Computed values

compound	space group	system	method	spin-orbit-corrected transition energy of the lowest dipole-allowed exciton [eV]
SrO2	P3121	gap: G0W0	derived from HSE06, and from the Bethe-Salpeter equation (on r2SCAN's bands, from G0W0's gap), with any spin-orbit correction	4.08
SrY<sub>2</sub>O<sub>4</sub>	Pnma, #62	-	derived from HSE06, and from the Bethe-Salpeter equation (on r2SCAN's bands, from G0W0's gap), with any spin-orbit correction	6.04